Computed values

PET-OMAD-S+D3(BJ) (machine-learned potential) predicts that a sheet of TiSn2S6 (space group C2/m) (2 layers) has a cleavage energy of 0.61 J/m2.
PBE+D3(BJ) predicts that a sheet of alpha-PtO2 (space group P-3m1) (1 layer) has a cleavage energy of 0.46 J/m2.
LDA predicts that a sheet of Cd2HgCl6 (space group C2/m) (2 layers) has a cleavage energy of 0.15 J/m2.
PET-OMAD-S+D3(BJ) (machine-learned potential) gives a sheet of Ga2SeS (space group P-3m1) (2 layers) a cleavage energy of 0.52 J/m2.
rev-vdW-DF2 gives an ultrathin sheet of C₂CoN₂S₂ (space group C2/m) (layer count 2) a cleavage energy of 0.27 J/m2.
PBE+D3(BJ) gives an ultrathin sheet of BiSbSe₃ (space group Cm) (layer count 2) a cleavage energy of 0.41 J/m2.
PBE+D3(BJ) predicts that a sheet of MgCd2Cl6 (space group P-31m) (1 layer) has a cleavage energy of 0.19 J/m2.
PET-OMat-S+D3(BJ) (machine-learned potential) gives an ultrathin sheet of 1T-tin disulfide (layer count 2) a cleavage energy of 0.32 J/m2.
rVV10 predicts that an ultrathin sheet of beta-indium monoselenide (layer count 3) has a cleavage energy of 0.32 J/m2.
r2SCAN+D3(BJ) predicts that a sheet of NbMoSe4 (space group Cm) (1 layer) has a cleavage energy of 0.48 J/m2.
PET-MAD-S 1.6+D3(BJ) (machine-learned potential) gives a sheet of 2H-WSSe (space group P63mc) (2 layers) a cleavage energy of 0.51 J/m2.
PBE+D3(BJ) predicts that an ultrathin sheet of CGe₂O₂ (space group I4̄m2) (layer count 2) has a cleavage energy of 0.38 J/m2.